[r2SCAN meta-GGA] NbSn2 in P6222: computed Eg (with SOC) = 0.00 eV [experiment: NbSn2 (Fddd): band gap 0 eV (a metal, no gap)]